{"formula": "Hf3Ta3C2N", "sg": "No. 143", "xc": "r²SCAN", "density [g/cm3]": 14.08, "mean distance to the closest neighbouring atom [Å]": 2.203, "a [Å]": 5.496, "c-axis lattice parameter [Å]": 5.031, "average of the 3 shortest interatomic distances from the Hf site [Å]": 2.254}
{"formula": "Bi2SnSb2Te7", "sg": "No. 156", "xc": "rev-vdW-DF2", "density [g/cm3]": 6.933, "mean distance to the closest neighbouring atom [Å]": 3.098, "a [Å]": 4.394, "c-axis lattice parameter [Å]": 23.97, "average of the 6 shortest interatomic distances from the Sn site [Å]": 3.161}
{"formula": "CaAgAs", "sg": "P63/mmc", "xc": "GGA-PBEsol", "density [g/cm3]": 5.688, "mean distance to the closest neighbouring atom [Å]": 2.767, "a [Å]": 4.423, "c-axis lattice parameter [Å]": 7.682, "average of the 3 shortest interatomic distances from the Ag site [Å]": 2.553}
{"formula": "B20 CoSi", "case": "-2% uniaxial strain along [001]", "xc": "GGA-PBEsol", "density [g/cm3]": 6.849, "mean distance to the closest neighbouring atom [Å]": 2.288, "min. Si–1NN distance [Å]": 2.288, "longest center-to-vertex distance in the Si coordination polyhedron [Å]": 2.736, "average transverse strain [%]": 0.586, "experiment": "unstrained CoSi (P213): density = 6.56 g/cm³ (300 K)"}